formula & symmetry & case & method & result \\
\hline
gaseous BMe2Ph & - & - & PBE0-D3(BJ) & shortest B-C distance (centre to ligand) 1.563 Å; longest B-C distance (centre to ligand) 1.570 Å; intrinsic atomic orbital charge on the central B 0.35 e; Bader charge on the central B 2.01 e \\
gaseous BMe2(dmae) & - & dmae: 2-dimethylaminoethoxo & PBE0-D3(BJ) & shortest B-C distance (centre to ligand) 1.602 Å; longest B-C distance (centre to ligand) 1.617 Å; B-O distance (centre to ligand) 1.460 Å; B-N distance (centre to ligand) 1.722 Å; intrinsic atomic orbital charge on the central B 0.34 e; Bader charge on the central B 2.09 e \\
gaseous B(allyl)Me2⁺ & - & doublet, cation of: (allyl)dimethylborane & ωB97X-D3(BJ) & shortest B-C distance (center to ligand) 1.544 Å; longest B-C distance (center to ligand) 3.325 Å; C-B-C angle 131 degrees; smallest C-B-allyl angle 110 degrees; largest C-B-allyl angle 113 degrees \\
gaseous BMe2(iPr) & - & - & PBE0-D3(BJ) & shortest B-C distance (centre to ligand) 1.567 Å; longest B-C distance (centre to ligand) 1.578 Å; intrinsic atomic orbital charge on the central B 0.39 e; Bader charge on the central B 1.99 e \\
gaseous B(allyl)Me2 & - & name: (allyl)dimethylborane & ωB97X-D3(BJ) & shortest B-C distance (center to ligand) 1.574 Å; longest B-C distance (center to ligand) 3.669 Å; C-B-C angle 121 degrees; smallest C-B-allyl angle 97 degrees; largest C-B-allyl angle 140 degrees \\
gaseous BMe3(PH3)⁺ & - & doublet, cation of: trimethyl(phosphine)boron & ωB97X-D3(BJ) & shortest B-C distance (center to ligand) 1.571 Å; longest B-C distance (center to ligand) 2.075 Å; B-P distance 1.990 Å; smallest C-B-C angle 101 degrees; largest C-B-C angle 125 degrees; smallest C-B-P angle 98 degrees \\
TiC & Fm-3m & point defect B_i, most stable site, B next to 4 C and 4 Ti & r2SCAN & shortest B-C distance 1.74 Å; shortest B-Ti distance 2.11 Å; distance of B from the nearest ideal Ti site 1.88 Å \\
gaseous BMe2(OMe)⁺ & - & doublet, cation of: methoxydimethylborane & ωB97X-D3(BJ) & shortest B-C distance (center to ligand) 1.593 Å; longest B-C distance (center to ligand) 1.736 Å; B-O distance 1.278 Å; C-B-C angle 107 degrees; smallest C-B-O angle 120 degrees; largest C-B-O angle 133 degrees \\